Simulation summary

ditungsten carbide (W2C) [P-31m, trigonal], vacancy-mediated yttrium diffusion, replacing tungsten, with a tungsten-site vacancy as its partner by DFT-r2SCAN (remark: this method missed its lab check) → activation energy of diffusion at a fixed vacancy concentration 2.84 eV
Ti2AlN [P63/mmc, hexagonal], vacancy-mediated germanium diffusion, replacing aluminum, with an aluminum-site vacancy as its partner by RPBE on r2SCAN geometries (remark: the same calculation in r2SCAN missed its lab check) → activation energy of diffusion at a fixed vacancy concentration 0.55 eV
titanium disilicide (TiSi2) [Cmcm, orthorhombic], vacancy-mediated platinum diffusion, substituting for Ti, with an Ti vacancy partner, cell setting a < c < b by DFT-r2SCAN (remark: this method missed its lab check) → activation energy of diffusion at a fixed vacancy concentration 3.77 eV
ScAl [Pm-3m, cubic], vacancy-mediated gold diffusion, replacing aluminum, with an aluminum-site vacancy as its partner by DFT-r2SCAN (remark: this method missed its lab check; the whole cell distorts, so it may depend on the cell's size; an upper bound) → activation energy of diffusion at a fixed vacancy concentration 2.57 eV
RuTi [Pm-3m], Mg migration by the vacancy mechanism, on Ti's site, paired with a vacancy of Ti by PBEsol on r2SCAN geometries (remark: the same calculation in r2SCAN missed its lab check; may not be converged with the cell's size; an upper bound) → activation energy of diffusion at a fixed vacancy concentration 3.00 eV
molybdenum mononitride (MoN) [Pnma, orthorhombic], vacancy-mediated lithium diffusion, Mo-site substitution plus Mo vacancy, b < c < a cell convention by optB86b-vdW on r2SCAN geometries (remark: the same calculation in r2SCAN missed its lab check; the perfect host can distort, which makes this less sure; a structure wasn't relaxed in its final electronic state) → activation energy of diffusion at a fixed vacancy concentration 2.69 eV
molybdenum phosphide (MoP) [P-6m2, hexagonal], vacancy-mediated palladium diffusion, replacing phosphorus, with a phosphorus-site vacancy as its partner by RPBE on r2SCAN geometries (remark: the same calculation in r2SCAN missed its lab check) → activation energy of diffusion at a fixed vacancy concentration 1.56 eV
Pd2Si [P-62m], Ge migration by the vacancy mechanism, on Pd's site, paired with a vacancy of Pd by optB86b-vdW on r2SCAN geometries (remark: the same calculation in r2SCAN missed its lab check) → activation energy of diffusion at a fixed vacancy concentration 0.76 eV
Ni2Al3 [P-3m1, trigonal], vacancy-mediated platinum diffusion, replacing aluminum, with an aluminum-site vacancy as its partner by optB86b-vdW on r2SCAN geometries (remark: the same calculation in r2SCAN missed its lab check; an upper bound) → activation energy of diffusion at a fixed vacancy concentration 0.89 eV
tantalum carbide (TaC) [Fm-3m, cubic], vacancy-mediated rhodium diffusion, replacing carbon, with a carbon-site vacancy as its partner by PBEsol on r2SCAN geometries (remark: the same calculation in r2SCAN missed its lab check) → activation energy of diffusion at a fixed vacancy concentration 2.91 eV
OsAl [Pm-3m], Sb migration by the vacancy mechanism, on Os's site, paired with a vacancy of Os by DFT-r2SCAN (remark: this method missed its lab check; an upper bound) → activation energy of diffusion at a fixed vacancy concentration 2.84 eV
ditantalum nitride (Ta2N) [P-31m, trigonal], vacancy-mediated rhodium diffusion, replacing tantalum, with a tantalum-site vacancy as its partner by DFT-r2SCAN (remark: this method missed its lab check) → activation energy of diffusion at a fixed vacancy concentration 2.83 eV
purple plague (AuAl2) [Fm-3m, cubic], vacancy-mediated zirconium diffusion, replacing aluminum, with an aluminum-site vacancy as its partner by optB86b-vdW on r2SCAN geometries (remark: the same calculation in r2SCAN missed its lab check) → activation energy of diffusion at a fixed vacancy concentration 0.68 eV
niobium disilicide (NbSi2) [P6222, hexagonal], vacancy-mediated antimony diffusion, replacing silicon, with a silicon-site vacancy as its partner by DFT-r2SCAN (remark: this method missed its lab check) → activation energy of diffusion at a fixed vacancy concentration 0.52 eV
tantalum disilicide (TaSi2) [P6222, hexagonal], vacancy-mediated scandium diffusion, replacing tantalum, with a tantalum-site vacancy as its partner by RPBE on r2SCAN geometries (remark: the same calculation in r2SCAN missed its lab check; an upper bound) → activation energy of diffusion at a fixed vacancy concentration 5.31 eV
nickel monoaluminide (NiAl) [Pm-3m, cubic], vacancy-mediated scandium diffusion, replacing nickel, with a nickel-site vacancy as its partner by optB86b-vdW on r2SCAN geometries (remark: the same calculation in r2SCAN missed its lab check; an upper bound) → activation energy of diffusion at a fixed vacancy concentration 2.34 eV
RuAl [Pm-3m], La migration by the vacancy mechanism, starting from La on Ru's site and a vacancy of Ru, whose lowest pair has La moved to Al's site by optB86b-vdW on r2SCAN geometries (remark: the same calculation in r2SCAN missed its lab check; an upper bound) → activation energy of diffusion at a fixed vacancy concentration 1.86 eV
Ru2Al3 [I4/mmm, tetragonal], vacancy-mediated yttrium diffusion, replacing ruthenium, with a ruthenium-site vacancy as its partner by optB86b-vdW on r2SCAN geometries (remark: the same calculation in r2SCAN missed its lab check; an upper bound) → activation energy of diffusion at a fixed vacancy concentration 2.33 eV
PtAl2 [Fm-3m], Pd migration by the vacancy mechanism, on Al's site, paired with a vacancy of Al by DFT-r2SCAN (remark: this method missed its lab check) → activation energy of diffusion at a fixed vacancy concentration 0.89 eV
niobium nitride (NbN) [P-6m2, hexagonal], vacancy-mediated bismuth diffusion, replacing niobium, with a niobium-site vacancy as its partner by PBEsol on r2SCAN geometries (remark: the same calculation in r2SCAN missed its lab check) → activation energy of diffusion at a fixed vacancy concentration 2.57 eV
HfB2 [P6/mmm], Zn migration by the vacancy mechanism, on Hf's site, paired with a vacancy of Hf by RPBE on r2SCAN geometries (remark: the same calculation in r2SCAN missed its lab check; may not be converged with the cell's size; an upper bound) → activation energy of diffusion at a fixed vacancy concentration 4.89 eV
TiN [Fm-3m], Ca migration by the vacancy mechanism, on Ti's site, paired with a vacancy of Ti by optB86b-vdW on r2SCAN geometries (remark: the same calculation in r2SCAN missed its lab check) → activation energy of diffusion at a fixed vacancy concentration 3.71 eV
NbC [Fm-3m], Au migration by the vacancy mechanism, on C's site, paired with a vacancy of C by DFT-r2SCAN (remark: this method missed its lab check) → activation energy of diffusion at a fixed vacancy concentration 3.38 eV
IrAl [Pm-3m, cubic], vacancy-mediated bismuth diffusion, replacing aluminum, with an aluminum-site vacancy as its partner by PBEsol on r2SCAN geometries (remark: the same calculation in r2SCAN missed its lab check; an upper bound) → activation energy of diffusion at a fixed vacancy concentration 1.37 eV
ruthenium monosilicide (RuSi) [Pm-3m, cubic], vacancy-mediated tantalum diffusion, replacing silicon, with a silicon-site vacancy as its partner by optB86b-vdW on r2SCAN geometries (remark: the same calculation in r2SCAN missed its lab check; may not be converged with the cell's size) → activation energy of diffusion at a fixed vacancy concentration 3.86 eV
rhodium aluminide (RhAl) [Pm-3m, cubic], vacancy-mediated zinc diffusion, replacing rhodium, with a rhodium-site vacancy as its partner by RPBE on r2SCAN geometries (remark: the same calculation in r2SCAN missed its lab check; an upper bound) → activation energy of diffusion at a fixed vacancy concentration 3.03 eV
Ni3Si [Pm-3m], Be migration by the vacancy mechanism, on Ni's site, paired with a vacancy of Ni by PBEsol on r2SCAN geometries (remark: the same calculation in r2SCAN missed its lab check; an upper bound) → activation energy of diffusion at a fixed vacancy concentration 1.04 eV
zirconium disilicide (ZrSi2) [Cmcm, orthorhombic], vacancy-mediated scandium diffusion, replacing Zr, paired with a vacancy on the Zr sublattice, axis lengths c < a < b by PBEsol on r2SCAN geometries (remark: the same calculation in r2SCAN missed its lab check) → activation energy of diffusion at a fixed vacancy concentration 5.26 eV
zirconium carbide (ZrC) [Fm-3m, cubic], vacancy-mediated indium diffusion, replacing zirconium, with a zirconium-site vacancy as its partner by RPBE on r2SCAN geometries (remark: the same calculation in r2SCAN missed its lab check; a lower path may be missing) → activation energy of diffusion at a fixed vacancy concentration 2.24 eV
titanium carbide (TiC) [Fm-3m, cubic], vacancy-mediated iron diffusion, replacing titanium, with a titanium-site vacancy as its partner by PBEsol on r2SCAN geometries (remark: the same calculation in r2SCAN missed its lab check; an upper bound; a lower path may be missing) → activation energy of diffusion at a fixed vacancy concentration 5.63 eV
niobium trialuminide (NbAl3) [I4/mmm, tetragonal], vacancy-mediated lanthanum diffusion, replacing aluminum, with an aluminum-site vacancy as its partner by RPBE on r2SCAN geometries (remark: the same calculation in r2SCAN missed its lab check) → activation energy of diffusion at a fixed vacancy concentration 1.42 eV
vanadium nitride (VN) [P-6m2, hexagonal], vacancy-mediated osmium diffusion, replacing vanadium, with a vanadium-site vacancy as its partner by PBEsol on r2SCAN geometries (remark: the same calculation in r2SCAN missed its lab check) → activation energy of diffusion at a fixed vacancy concentration 2.54 eV